DFT results

NbP3Ta2 (10-10) surface (space group P-62m), thickness t = 14.8 Å | r2SCAN | surface energy: 2.7 J m⁻²
SrSe (strontium selenide) (space group I4/mmm), neutral interstitial H atom (H_{i}), +3% biaxial strain in the (001) plane, 32-atom supercell | PBEsol | largest displacement of a host atom: 0.066 Å